First-principles data

rutile stannic oxide, Si on the Sn site, charge +1, spin 1/2, about C2v symmetry, nucleus: Sn with 6 O at 2.06 to 2.11 Å, 4.85 Å from the atom with the most spin by PBEsol on HSE06 geometries (remark: the isotropic part lacks core polarization) => a_iso(¹¹⁹Sn) 18.6 MHz, anisotropic ¹¹⁹Sn hyperfine coupling constant b (A∥ = a + 2b) 0.37 MHz